1. CaHfSiO5 (C2/c), B substituting for Si, 1 in 4: HSE06 calculated largest spacing between adjacent energy levels near the Fermi level 4.622 eV, calculated HOMO-LUMO gap 2.091 eV, total spin magnetic moment of the cell 1 Bohr magnetons, highest spin moment of any atom 0.809 Bohr magnetons
2. Zn8S3Se4Te (Pm), neutral Zn vacancy (site 8 of 8), 32-atom cell: HSE06 (remark: doubtful: a missing or small moment may come from starting with too little spin, or none) calculated largest spacing between adjacent energy levels near the Fermi level 2.124 eV, calculated HOMO-LUMO gap 0.000 eV